Computed values

compound	case	functional	remark	result
surface reaction between Rh(PF₃)₂* and AlH₃Cl* giving RhH(PF₃)₂* and AlH₂Cl* on rhodium (111)	-	r2SCAN+rVV10//rev-vdW-DF2	this method puts whole depositions too far uphill; a bond is so stretched that an adsorbate may be little more than its pieces; a ligand is bound by another atom than usual; the slab's lower magnetic state isn't used	reaction energy (each species adsorbed separately) -0.22 eV
amorphous SiO₂ with 4.1×10¹⁴ OH/cm²	reaction [CH3O3S]* + Hf(NMe2)4 → NMe2* + [CH3O3S]Hf(NMe2)3 (Hf(NMe2)4 = tetrakis(dimethylamido)hafnium) at a full inhibitor layer of methanesulfonic acid (bound by MeSO3H + OH* → CH3SO3* + H2O; 3.4 per nm²), 1.45 nm² supercell	HSE06-D3(BJ)//r2SCAN+rVV10	not checked against measurements; one patch of a glass that a learned potential made; the slab has a lower form	reaction energy (from the separated reactants to the adsorbed products) -1.55 eV
bare (0001) face of ruthenium	reaction [C4H6O]H* + RuO4 → [C4H6O]ORuO2(OH)* at a full inhibitor layer of butanal (bound by butanal → C4H7O* + ½ H2; 3.8 per nm²), 1.57 nm² supercell	r2SCAN+rVV10	not checked against measurements	reaction energy (from the separated reactants to the adsorbed products) -2.44 eV
TiN(100) (clean surface)	reaction pyrrole → C4H4N* + H* (by C-H scission, with the H going to the surface's N), 1.16 nm² supercell	optB88-vdW//r2SCAN+rVV10	not checked against measurements; its electronic state is in doubt	reaction energy (from the separated reactants to the adsorbed products) 0.40 eV
the reaction BHCl2* → BHCl* + Cl* on Ni(111)	-	rev-vdW-DF2	not checked against measurements	reaction energy (each species adsorbed separately) -0.66 eV
otherwise H-covered Si(001)-2×1 with its in-plane lattice constant strained by +1.5%	reaction Cl* + H* → HCl(g) (recombinative desorption) at the two atoms of one dimer (Si-Cl and Si-H), 2.44 nm² surface cell	HSE06-D3(BJ)//r2SCAN+rVV10	not checked against measurements; a bare dimer is flat rather than buckled in some state; on this stretched face a flat dimer may be lower	reaction energy (to the separated products) 3.00 eV
amorphous Al₂O₃ with 7.2×10¹⁴ OH/cm²	reaction MoCl5 → MoCl4* + Cl* at a full inhibitor layer of 1,2,4-triazole (bound by triazole + OH* → C2H2N3* + H2O; 2.7 per nm²), 1.11 nm² supercell	r2SCAN+rVV10	not checked against measurements; one patch of a glass that a learned potential made; the slab has a lower form	reaction energy (from the separated reactants to the adsorbed products) -1.70 eV
cleavage of adsorbed CH₃C into CH₃* and C* at the IrSi(011) surface terminated by Si atoms (Miller indices for b < a < c)	-	r2SCAN+rVV10//rev-vdW-DF2	not checked against measurements	reaction energy (each species adsorbed separately) 0.23 eV
disordered RuO₂ layer on Ru(0001), with 3.8 OH per nm² (a model of ruthenium's native oxide)	reaction O-H* + TiCl4 → O-TiCl3* + HCl, 1.57 nm² supercell	r2SCAN+rVV10	not checked against measurements; a structure isn't fully relaxed; one patch of a glass that a learned potential made; other bonds change too	reaction energy (from the separated reactants to the adsorbed products) -1.11 eV; reaction energy (from the separated reactants to the separated products) -0.79 eV
bare (110) face of tungsten	reaction [S]* + HfCp2Me2 → Me* + [S]Hf(C5H5)2Me* (HfCp2Me2 = bis(cyclopentadienyl)dimethylhafnium) at a full inhibitor layer of butanethiol (bound by BuSH → C4H9* + S* + ½ H2; 2.7 per nm²), 1.48 nm² supercell	rev-vdW-DF2//r2SCAN+rVV10	not checked against measurements; the separated products may be too high	reaction energy (from the separated reactants to the separated products) 3.47 eV
amorphous TiO₂ with 4.1×10¹⁴ OH/cm²	reaction [C6H6N]* + MoCl5 → Cl* + [C6H6N]MoCl4 at a full inhibitor layer of aniline (bound by aniline + OH* → C6H6N* + H2O; 2.7 per nm²), 1.46 nm² supercell	r2SCAN+rVV10	not checked against measurements; in the adsorbed product the ligand only bridges to the surface; one patch of a glass that a learned potential made	reaction energy (from the separated reactants to the adsorbed products) -1.48 eV
loss of one H atom from adsorbed CH₂NH to the Al/Ir-terminated IrAl(110) surface, leaving CH₂N* and H*	-	r2SCAN+rVV10//rev-vdW-DF2	not checked against measurements	reaction energy (each species adsorbed separately) -0.40 eV
reaction Al(CH3CH(CH2)CH3)2(Cp)* → Al(CH3CH(CH2)CH3)(Cp)* + CH3CH(CH2)CH3* on Al-terminated θ-CuAl2(001)	-	rev-vdW-DF2	this method puts whole depositions too far uphill; a bond is so stretched that an adsorbate may be little more than its pieces	reaction energy (each species adsorbed separately) -0.27 eV
surface reaction CH₃(ads) + O(ads) → CH₂(ads) + OH(ads) on Pt(111)	-	optB88-vdW//rev-vdW-DF2	not checked against measurements	reaction energy (each species adsorbed separately) 0.19 eV
H-covered Si₀.₅Ge₀.₅(100)-(2×1) in which both atoms of every dimer carry one H each	reaction Si-H* + Ge2H6 → Si-GeH2(GeH3)* + H2, 1.22 nm² supercell	rev-vdW-DF2//r2SCAN+rVV10	not checked against measurements; one random arrangement of the alloy	reaction energy (from the separated reactants to the adsorbed products) -0.55 eV; reaction energy (from the separated reactants to the separated products) -0.50 eV; desorption energy of the gaseous product 0.05 eV
surface reaction CH₃C(C)CH₂(ads) → CH₂CC(ads) + CH₃(ads) on Mo/N-terminated β-Mo₂N(001)	-	r2SCAN+rVV10//rev-vdW-DF2	not checked against measurements; the program warned about an electronic state	reaction energy (each species adsorbed separately) -0.10 eV